Simulation summary

Within r2SCAN, Ba2ScTaO6 in P4/mmm (-2.4% biaxial strain in the (001) plane) is found to have a minimum optical phonon frequency ω_min at the Γ point (imaginary modes negative) of 87.58 cm^-1, a direction-averaged optical dielectric constant of 4.651 and a mean long-wavelength refractive index of 2.157.
AgCu2Al in F-43m was studied in r2SCAN, where its cell volume per atom equals 14 Å³/atom.
Within MACE-MPA-0 (machine-learned potential), TaSbS5 in I4mm is found to have a minimum optical phonon frequency ω_min at the Γ point (imaginary modes negative) of -75.08 cm^-1.
Within revTPSS, ZrTaTi2Si4 in Pmmm is found to have an electronic DOS in a window of about ±0.2 eV centered on the Fermi energy of 0.549 states/eV per atom.
Within GFN1-xTB (tight binding), zinc-blende aluminum arsenide (-3% uniaxial strain along [111]) is found to have an E_strained − E_unstrained of 5.817 meV atom⁻¹ and a uniaxial stress (tension positive) of -2.822 GPa.
AlGaO3 in R-3 (+1.5% biaxial strain in the (0001) plane) was studied in PBEsol, where its effective mass of electrons equals 0.31 mₑ.
Within HSE06@PBE, a sheet of BiInSe2Te is found to have a calculated minimum direct energy gap of 1.725 eV.
Within PBEsol, BaH2GeO4 in I-42d (at 6 GPa) is found to have a cell volume per atom of 12 Å³/atom.
Ni2Sn in P6_3/mmc was studied in revTPSS, where its electronic DOS in a window of about ±0.2 eV centered on the Fermi energy equals 0.600 states/eV per atom.
HfZr2SnS8 in C2/m (+1.5% biaxial strain in the (001) plane) was studied in PET-OMAD-S+D3(BJ) (machine-learned potential), where its cell volume per atom equals 22 Å³/atom.
Within r2SCAN, In4P3Cl3 in P-1 is found to have an electronic DOS in a window of about ±0.2 eV centered on the Fermi energy of 0.332 states/eV per atom.
Ir5Sn7 in I4mm was studied in LDA (remark: doubtful), where its electronic DOS in a window of about ±0.4 eV centered on the Fermi energy equals 0.380 states/eV per atom.